Computed values

Task: estimate the DFT (r2SCAN) result for a Feᵢ center in monoclinic boron carbide (Cm) (remark: a lower state may be missing).
Answer: μ_Fe in the PAW sphere at defect charge state q = -1 1.02 μB